According to HISS, the (10-10) facet of trigonal ZrMoN2 (space group P31m) (6.0 Å thin film) has an electron affinity of 3.05 eV.
At the HSE06 hybrid DFT level, a sheet of ZrTi2Sn2S10 shows an electron affinity of 5.66 eV.
At the DFT-LDA level, Pt substituting for In (site 2 of 2) in RbScIn2Cl6 (space group R3) (1 in 6) (remark: doubtful: the moment doesn't fit the electron count, so bands are partly filled on this k-mesh) shows a net spin moment of the cell of 0.777 μB and a largest spin moment on one atom of 0.463 μB.
At the r2SCAN meta-GGA level, a Si-for-P substitution (Si_P) (site 1 of 3) in triclinic In3P2As (space group P1) (1 out of 12) shows a lattice constant a of 5.971 Å, a lattice constant b of 7.314 Å, a lattice constant c of 8.459 Å, a mean distance from the doped site to its 4 nearest neighbours of 2.563 Å and a change in volume per atom of 0.364 %.
According to DD-r²SCANH, a Ga-for-Al substitution (Ga_Al) in tetragonal ZnAl2Te4 (space group P-42m) (1 out of 8) has a calculated widest gap near the Fermi level of 2.275 eV and a calculated gap between filled and empty levels of 2.275 eV.
According to r2SCAN meta-GGA, a neutral Li interstitial in SnSi5 (space group Cmc21) (36-atom cell) has a density of states within about 0.4 eV of the Fermi level of 0.165 states/eV per atom.
At the PET-MAD-S 1.6 (machine-learned potential) level, tetragonal TiW4 (space group I4/m) shows a shear modulus (Hill average) of 103.6 GPa, a Young's modulus (Hill average) of 266.7 GPa, an elastic constant C11 of 340.9 GPa, an elastic constant C12 of 141.2 GPa, an elastic constant C13 of 139.9 GPa and an elastic constant C33 of 355.1 GPa.
At the PET-OMAD-S (machine-learned potential) level, a Ca-for-Mo substitution (Ca_Mo) in cubic perovskite BaMoO3 (1 out of 8) shows a substitution energy of -1.82 eV.
At the r²SCAN+rVV10 level, the (0 1 0) facet of monoclinic NiGeP3 (space group Cc) (15.8 Å thin film) shows a calculated band gap of 0.00 eV.
According to HSE06 hybrid DFT, tetragonal BaSr3Zn2 (space group P4mm) has a density of states within about 0.2 eV of the Fermi level of 0.721 states/eV per atom.
At the GGA-PBEsol level, trigonal MgHg2ZnS4 (space group P3m1) shows an energy of formation of -0.63 eV per atom.
At the r²SCAN+rVV10 level, CrIr (space group Cmmm) shows a calculated band gap of 0.00 eV.
At the HISS level, the (1 0 1) facet of MoSi2-type Au2Al (6.2 Å thin film) shows a density of states within about 0.2 eV of the Fermi level of 0.276 states/eV per atom.
At the DD-PBE0 level, orthorhombic CaB4O7 (space group Pmn2_1) shows a calculated widest gap near the Fermi level of 10.29 eV and a calculated gap between filled and empty levels of 10.29 eV.
According to BEEF-vdW, tetragonal Ti3RhZn2 (space group P4mm) has a density of states within about 0.4 eV of the Fermi level of 0.840 states/eV per atom.
At the r2SCAN meta-GGA level, the (11-20) facet of rhombohedral PdNiF2 (space group R-3m) (4.3 Å thin film) shows a work function of 3.89 eV.
According to HSE06 hybrid DFT, the (11-20) facet of rhombohedral TbTlSe2 (space group R-3m) (4.1 Å thin film) has a net moment of 1.50 μB per atom.
At the GGA-PBEsol level, the (110) surface of Ni4Cu (space group I4/m) (3.9 Å film) shows a surface energy of 2.85 J/m².
According to optB88-vdW, a sheet of monoclinic NbSnSe4 (space group C2/m) (1 ML) has a cleavage energy of 0.42 J/m².
According to r2SCAN meta-GGA, a neutral Sn vacancy in SnSi3 (space group Pmmn) (32-atom cell) has a mean outward shift of the defect site's first shell of neighbours of -0.281 Å and a largest shift of a host atom of 0.610 Å.
At the HSE06 hybrid DFT level, the (1 0 0) facet of tetragonal CaPd2Zn2 (space group I4/mmm) (4.1 Å thin film) shows a work function of 3.75 eV.
According to HSE06 hybrid DFT, triclinic MoOBr3Cl (space group P1) has a calculated band gap of 1.28 eV.
At the PET-OMat-S (machine-learned potential) level, a neutral missing P atom (v_P) in rhombohedral LaZnPS (space group R-3m) (32-atom cell, chemical potentials of the pure elements) shows a defect formation energy of 2.28 eV.
At the rVV10 level, a Ge-for-Ga substitution (Ge_Ga) in β-GaS (1 out of 16) (remark: doubtful) shows a substitution energy of 1.70 eV.